First-principles data

Formula	Symmetry	Method	Result
yttrium palladium germanide (YPdGe2)	Cmcm	r2SCAN meta-GGA	unscreened free-electron (Drude) plasma energy 4.71 eV; smallest eigenvalue of the unscreened plasma frequency tensor 2.91 eV; lowest plasmon energy 15.04 eV; percentage of solar radiation absorbed by an opaque slab 42 %; luminous transmittance of a 10 nm thick film 26 %; spectral extent of optical hyperbolicity 0.00 eV
CeMg3 intermetallic	Fm-3m	r2SCAN meta-GGA	unscreened free-electron (Drude) plasma energy 3.44 eV; lowest plasmon energy 11.04 eV; quasi-static Q_LSPR (−ε1/ε2) at 633 nm 0.22; percentage of solar radiation absorbed by an opaque slab 43 %; luminous transmittance of a 10 nm thick film 24 %; mean interband ε″ (800–2500 nm) 27
barium platinum phosphide (BaPtP2)	P2/m	r2SCAN meta-GGA	unscreened free-electron (Drude) plasma energy 1.81 eV; smallest eigenvalue of the unscreened plasma frequency tensor 1.17 eV; lowest plasmon energy 12.70 eV; percentage of solar radiation absorbed by an opaque slab 61 %; luminous transmittance of a 10 nm thick film 35 %; spectral extent of optical hyperbolicity 0.00 eV
Y8NSe4S3	R-3m	r2SCAN meta-GGA	unscreened free-electron (Drude) plasma energy 2.85 eV; smallest eigenvalue of the unscreened plasma frequency tensor 2.27 eV; lowest plasmon energy 17.19 eV; quasi-static Q_LSPR (−ε1/ε2) at 633 nm 0.66; percentage of solar radiation absorbed by an opaque slab 46 %; luminous transmittance of a 10 nm thick film 58 %
Ba3SrPd	Pm-3m	r2SCAN meta-GGA	unscreened free-electron (Drude) plasma energy 2.46 eV; lowest plasmon energy 5.34 eV; quasi-static Q_LSPR (−ε1/ε2) at 633 nm 0.94; percentage of solar radiation absorbed by an opaque slab 45 %; luminous transmittance of a 10 nm thick film 60 %; mean interband ε″ (800–2500 nm) 24
Rh4La2Ge3Si	P-4m2	r2SCAN meta-GGA	unscreened free-electron (Drude) plasma energy 4.02 eV; smallest eigenvalue of the unscreened plasma frequency tensor 2.33 eV; lowest plasmon energy 15.17 eV; quasi-static Q_LSPR (−ε1/ε2) at 633 nm 0.13; percentage of solar radiation absorbed by an opaque slab 43 %; luminous transmittance of a 10 nm thick film 34 %
La4Ni2Au5 intermetallic	P2/m	r2SCAN meta-GGA	unscreened free-electron (Drude) plasma energy 3.30 eV; smallest eigenvalue of the unscreened plasma frequency tensor 2.97 eV; lowest plasmon energy 12.06 eV; quasi-static Q_LSPR (−ε1/ε2) at 633 nm 0.14; percentage of solar radiation absorbed by an opaque slab 42 %; luminous transmittance of a 10 nm thick film 31 %
Sc6Ag5Bi intermetallic	Immm	r2SCAN meta-GGA	unscreened free-electron (Drude) plasma energy 3.05 eV; smallest eigenvalue of the unscreened plasma frequency tensor 2.70 eV; lowest plasmon energy 11.80 eV; percentage of solar radiation absorbed by an opaque slab 49 %; luminous transmittance of a 10 nm thick film 38 %; spectral extent of optical hyperbolicity 0.00 eV
yttrium bismuth sulfide (Y6BiS4)	Cmcm	r2SCAN meta-GGA	unscreened free-electron (Drude) plasma energy 2.43 eV; smallest eigenvalue of the unscreened plasma frequency tensor 2.24 eV; lowest plasmon energy 16.85 eV; quasi-static Q_LSPR (−ε1/ε2) at 633 nm 0.56; percentage of solar radiation absorbed by an opaque slab 44 %; luminous transmittance of a 10 nm thick film 51 %
Y3Mg3Cu2Ga intermetallic	P-62m	r2SCAN meta-GGA	unscreened free-electron (Drude) plasma energy 3.50 eV; smallest eigenvalue of the unscreened plasma frequency tensor 2.66 eV; lowest plasmon energy 12.49 eV; quasi-static Q_LSPR (−ε1/ε2) at 633 nm 0.31; percentage of solar radiation absorbed by an opaque slab 37 %; luminous transmittance of a 10 nm thick film 25 %
Hf4AuN2S	P-6m2	r2SCAN meta-GGA	unscreened free-electron (Drude) plasma energy 3.43 eV; smallest eigenvalue of the unscreened plasma frequency tensor 2.40 eV; lowest plasmon energy 17.75 eV; quasi-static Q_LSPR (−ε1/ε2) at 633 nm 0.33; percentage of solar radiation absorbed by an opaque slab 40 %; luminous transmittance of a 10 nm thick film 27 %
vanadium rhodium arsenide (V6RhAs)	Pm-3	r2SCAN meta-GGA	unscreened free-electron (Drude) plasma energy 2.62 eV; lowest plasmon energy 18.59 eV; quasi-static Q_LSPR (−ε1/ε2) at 633 nm 0.38; percentage of solar radiation absorbed by an opaque slab 33 %; luminous transmittance of a 10 nm thick film 13 %; mean interband ε″ (800–2500 nm) 60
Mg2Cu7Al12 intermetallic	P-6	r2SCAN meta-GGA	unscreened free-electron (Drude) plasma energy 4.79 eV; smallest eigenvalue of the unscreened plasma frequency tensor 3.73 eV; lowest plasmon energy 15.31 eV; quasi-static Q_LSPR (−ε1/ε2) at 633 nm 0.64; percentage of solar radiation absorbed by an opaque slab 25 %; luminous transmittance of a 10 nm thick film 13 %
TiPdAuGa intermetallic	F-43m	r2SCAN meta-GGA	unscreened free-electron (Drude) plasma energy 4.53 eV; lowest plasmon energy 13.15 eV; percentage of solar radiation absorbed by an opaque slab 47 %; luminous transmittance of a 10 nm thick film 23 %; mean interband ε″ (800–2500 nm) 26
Ti6ON2	P-31m	r2SCAN meta-GGA	unscreened free-electron (Drude) plasma energy 3.08 eV; smallest eigenvalue of the unscreened plasma frequency tensor 2.72 eV; percentage of solar radiation absorbed by an opaque slab 48 %; luminous transmittance of a 10 nm thick film 25 %; mean interband ε″ (800–2500 nm) 26
gamma-TiAl	P4/mmm	r2SCAN meta-GGA	unscreened free-electron (Drude) plasma energy 4.23 eV; smallest eigenvalue of the unscreened plasma frequency tensor 3.69 eV; lowest plasmon energy 17.10 eV; percentage of solar radiation absorbed by an opaque slab 43 %; luminous transmittance of a 10 nm thick film 26 %; spectral extent of optical hyperbolicity 0.00 eV
La6NiRhIr2 intermetallic	R3	r2SCAN meta-GGA	unscreened free-electron (Drude) plasma energy 2.29 eV; lowest plasmon energy 10.61 eV; percentage of solar radiation absorbed by an opaque slab 47 %; luminous transmittance of a 10 nm thick film 27 %; spectral extent of optical hyperbolicity 0.00 eV; mean interband ε″ (800–2500 nm) 33
SrAg2InGa	Imm2	r2SCAN meta-GGA	unscreened free-electron (Drude) plasma energy 5.20 eV; smallest eigenvalue of the unscreened plasma frequency tensor 4.86 eV; lowest plasmon energy 9.78 eV; quasi-static Q_LSPR (−ε1/ε2) at 633 nm 0.30; percentage of solar radiation absorbed by an opaque slab 36 %; luminous transmittance of a 10 nm thick film 23 %
GdFeSi	P4/nmm	r2SCAN meta-GGA	unscreened free-electron (Drude) plasma energy 3.27 eV; smallest eigenvalue of the unscreened plasma frequency tensor 2.34 eV; lowest plasmon energy 15.90 eV; percentage of solar radiation absorbed by an opaque slab 50 %; luminous transmittance of a 10 nm thick film 31 %; spectral extent of optical hyperbolicity 0.00 eV
Pd12AuIn3 intermetallic	P4/mmm	r2SCAN meta-GGA	unscreened free-electron (Drude) plasma energy 4.05 eV; smallest eigenvalue of the unscreened plasma frequency tensor 3.69 eV; quasi-static Q_LSPR (−ε1/ε2) at 633 nm 0.42; percentage of solar radiation absorbed by an opaque slab 34 %; luminous transmittance of a 10 nm thick film 26 %; spectral extent of optical hyperbolicity 0.00 eV
calcium nickel boride (Ca5Ni15B4)	P6_3/mmc	r2SCAN meta-GGA	unscreened free-electron (Drude) plasma energy 2.19 eV; smallest eigenvalue of the unscreened plasma frequency tensor 2.02 eV; lowest plasmon energy 9.47 eV; quasi-static Q_LSPR (−ε1/ε2) at 633 nm 0.29; percentage of solar radiation absorbed by an opaque slab 40 %; luminous transmittance of a 10 nm thick film 27 %
Sr7Al10 intermetallic	R-3m	r2SCAN meta-GGA	unscreened free-electron (Drude) plasma energy 2.03 eV; smallest eigenvalue of the unscreened plasma frequency tensor 1.80 eV; lowest plasmon energy 11.39 eV; quasi-static Q_LSPR (−ε1/ε2) at 633 nm 0.03; percentage of solar radiation absorbed by an opaque slab 44 %; luminous transmittance of a 10 nm thick film 26 %
La4RuAg2 intermetallic	C2/m	r2SCAN meta-GGA	unscreened free-electron (Drude) plasma energy 2.66 eV; smallest eigenvalue of the unscreened plasma frequency tensor 2.49 eV; lowest plasmon energy 11.05 eV; quasi-static Q_LSPR (−ε1/ε2) at 633 nm 0.17; percentage of solar radiation absorbed by an opaque slab 43 %; luminous transmittance of a 10 nm thick film 29 %
SrTi2Pt2	I4/mmm	r2SCAN meta-GGA	unscreened free-electron (Drude) plasma energy 3.25 eV; smallest eigenvalue of the unscreened plasma frequency tensor 2.65 eV; lowest plasmon energy 11.75 eV; percentage of solar radiation absorbed by an opaque slab 50 %; luminous transmittance of a 10 nm thick film 32 %; spectral extent of optical hyperbolicity 0.00 eV